Simulation summary

At the mBEEF level, substitutional W on the vanadium site in orthorhombic Ti5VC3 (#65) (1-in-4 replacement) shows a N(E) within ~0.4 eV of E_F of 0.601 states/eV per atom.

At the GGA-PBEsol level, MnAl (P4/mmm) shows a net magnetization of 1.13 μB/atom.

According to HSE06 hybrid DFT, trigonal HgZn2SeTe2 (#156) has a theoretical widest DOS gap near the Fermi level E_F of 0.468 eV and a theoretical gap between the highest occupied and lowest unoccupied levels of 0.468 eV.

At the mBEEF level, Na substituting for Ta in rock-salt TaC (Fm-3m) (1 in 27) (remark: doubtful) shows an energy of substitution of 2.54 eV.